| crystal | space group | system | theory | remark | result |
|---|---|---|---|---|---|
| HfPtPdCu | I-4m2 | - | r²SCAN | - | (ρλ)_ab 18.92 10⁻¹⁶ Ω m²; ρλ figure of merit for c-axis transport 9.338 10⁻¹⁶ Ω m² |
| TaCu | P-6m2 | using the TaAl cell parameters | r2SCAN+D3(BJ)-ATM | - | (ρλ)_ab 12.54 10⁻¹⁶ Ω m²; ρλ figure of merit for c-axis transport 11.75 10⁻¹⁶ Ω m² |
| Mg2IrAl3 | R-3m | - | GGA-PBEsol | - | (ρλ)_ab 17.16 10⁻¹⁶ Ω m²; ρλ figure of merit for c-axis transport 15.33 10⁻¹⁶ Ω m²; polycrystalline Poisson's ratio ν (Hill average) 0.247; isotropic aggregate VP 5.972 km/s; aggregate shear-wave velocity VS 3.459 km/s; Debye temperature derived from elastic moduli 448.3 K |
| RuCuAl2 | R3m | - | GGA-PBEsol | - | (ρλ)_ab 10.60 10⁻¹⁶ Ω m²; ρλ figure of merit for c-axis transport 8.197 10⁻¹⁶ Ω m²; polycrystalline Poisson's ratio ν (Hill average) 0.310; isotropic aggregate VP 5.972 km/s; aggregate shear-wave velocity VS 3.132 km/s; Debye temperature derived from elastic moduli 436.1 K |
| V2ZnCu | P4mm | - | GGA-PBEsol | - | (ρλ)_ab 5.826 10⁻¹⁶ Ω m²; ρλ figure of merit for c-axis transport 18.77 10⁻¹⁶ Ω m² |
| Pd2AuCu | P4/mmm | - | GGA-PBEsol | - | (ρλ)_ab 7.787 10⁻¹⁶ Ω m²; ρλ figure of merit for c-axis transport 12.15 10⁻¹⁶ Ω m² |
| rock-salt HfN | Fm-3m | +1.6% uniaxial strain along [111], other dimensions held | GGA-PBEsol | - | (ρλ)_ab 6.729 10⁻¹⁶ Ω m²; ρλ figure of merit for c-axis transport 6.549 10⁻¹⁶ Ω m²; strain energy 3.869 meV/atom; uniaxial stress (+ tensile, − compressive) 6.740 GPa |
| SrCaLa2Pt | P4/mmm | - | GGA-PBEsol | - | (ρλ)_ab 20.98 10⁻¹⁶ Ω m²; ρλ figure of merit for c-axis transport 22.32 10⁻¹⁶ Ω m²; polycrystalline Poisson's ratio ν (Hill average) 0.312; isotropic aggregate VP 3.373 km/s; aggregate shear-wave velocity VS 1.764 km/s; Debye temperature derived from elastic moduli 175.4 K |
| TiMoZn4 | P4/mmm | - | GGA-PBEsol | - | (ρλ)_ab 10.94 10⁻¹⁶ Ω m²; ρλ figure of merit for c-axis transport 22.75 10⁻¹⁶ Ω m²; polycrystalline Poisson's ratio ν (Hill average) 0.337; isotropic aggregate VP 5.036 km/s; aggregate shear-wave velocity VS 2.495 km/s; Debye temperature derived from elastic moduli 344.5 K |
| Ru3CuAl2 | P3m1 | - | GGA-PBEsol | - | (ρλ)_ab 8.210 10⁻¹⁶ Ω m²; ρλ figure of merit for c-axis transport 15.02 10⁻¹⁶ Ω m²; polycrystalline Poisson's ratio ν (Hill average) 0.348; isotropic aggregate VP 5.745 km/s; aggregate shear-wave velocity VS 2.776 km/s; Debye temperature derived from elastic moduli 389.1 K |
| TiAlC2 | P3m1 | using the WAlC2 cell parameters | GGA-PBEsol | doubtful: two programs disagree under PBEsol | (ρλ)_ab 16.29 10⁻¹⁶ Ω m²; ρλ figure of merit for c-axis transport 10.43 10⁻¹⁶ Ω m² |
| Sc3PdNi2 | P4/mmm | - | GGA-PBEsol | - | (ρλ)_ab 7.748 10⁻¹⁶ Ω m²; ρλ figure of merit for c-axis transport 8.372 10⁻¹⁶ Ω m²; polycrystalline Poisson's ratio ν (Hill average) 0.338; isotropic aggregate VP 5.379 km/s; aggregate shear-wave velocity VS 2.662 km/s; Debye temperature derived from elastic moduli 353.4 K |